First-principles data

When one O atom on free-standing monolayer h-BN with a four-atom hole (one N and its three neighbours) whose 6 rim atoms are replaced by O (at the transition state for passing through) is calculated with r2SCAN+rVV10 (remark: the top is that of leaving the landing site, not of the opening itself; changing places with one of the sheet's atoms may be far easier), the theoretical gap between the filled and empty levels at Γ (in a periodic sheet of 68 atoms) is 2.35 eV.